DFT results

When interstitial H near the a-SiO2/a-InGaZnO4 interface (model 2) (0.4 Å from interface 2 in a-SiO2, bonded to 1 O for q = +1 and to 1 Zn for q = -1) is calculated with HISS (remark: one site in one model; a metastable level in HSE06; the H stays a proton, with its electrons on the stack's own atoms; its depth differs with its charge; the same calculation in HSE06 missed its lab check), the defect level (0/-1) above E_V of a-InGaZnO4 is 2.47 eV.